We ran HISS on the near-interface indium dangling bond (backed by two arsenic atoms and one oxygen atom) in a stack of Al2O3 on indium-terminated InAs(001) (0.5 Å from interface 2 on the InAs side, bottom cation-terminated InAs(001) surface in contact with Al2O3) (remark: one site in one model; one charge is only metastable; a nearby site is lower; a lower state of another sort isn't counted; the same calculation in HSE06 failed its lab check on Si and SiC) and found that its +1/0 CTL relative to the InAs VBM is 1.22 eV.
When an O atom (bonded to 1 In and 2 Ga; 2.64 Å from the defect) at an O vacancy holding two H (charge 0; as two H on metals; the missing O was bonded to 2 In, 1 Ga and 1 Zn; nearest metals Zn at 2.1 Å, In at 2.2 Å, Ga at 2.3 Å, In at 2.4 Å and In at 3.3 Å) in amorphous 1:2:1 indium-gallium-zinc oxide is calculated with r2SCAN meta-GGA (remark: such values missed their lab check; a learned potential made the glass), the ¹⁷O NMR quadrupolar coupling parameter C_Q is 5.59 MHz and the asymmetry parameter η of the electric field gradient tensor is 0.64.